First-principles data

| formula | symmetry | system | functional | remark | result |
|---|---|---|---|---|---|
| MnTi(SO4)3 | R3c | - | r2SCAN+U | - | highest phonon frequency 1331 cm-1; mean phonon frequency 509 cm-1; Debye temperature of the mean phonon frequency 976 K; widest phonon gap 240 cm-1; zero point energy 94.6 meV/atom; isochoric specific heat at 298 K 0.694 J/(g K) |
| Ca2SnTe3 | Immm | holes | r2SCAN + spin-orbit coupling | The undoped crystal's own electrons and holes change the coefficient by 10 μV/K or more up to 10¹⁸ per cm³ at 900 K, and the second set's often at heavier doping and lower temperature too. Those values hang on the gap, and on giving electrons and holes the same relaxation time. r2SCAN usually makes a gap too narrow. HSE06 gives these bands a gap of 1.51 eV | Seebeck coefficient at 600 K (doping 1e+18 per cm³) 666 μV/K; Seebeck coefficient at 600 K (doping 1e+19 per cm³) 468 μV/K; Seebeck coefficient at 600 K (doping 1e+20 per cm³) 272 μV/K; Seebeck coefficient at 600 K (doping 1e+21 per cm³) 68 μV/K |
| SrHfGeO5 | C2/c | at 300 K | r²SCAN | - | frequency below which heat is carried in 100 nm grains (50%) 87 cm-1; frequency below which heat is carried in 100 nm grains (90%) 429 cm-1 |
| La2Zn6Ge3 | P-62m | - | r²SCAN | - | mean on site force constant (La) 112 N/m; mean on site force constant (Zn) 75 N/m; mean on site force constant (Ge) 126 N/m |